Simulation summary

Crystal & Space group & Case & Functional & Result & experiment \\
\hline
rock-salt BaO & Fm-3m & at 1 GPa & LDA & computed band gap 1.70 eV & BaO (Fm-3m) at ambient pressure: band gap = 4.2 eV (single crystal) \\
CsLiCoF4 & P4/mmm & - & LDA+U & net magnetic moment 0.00 μB/atom & - \\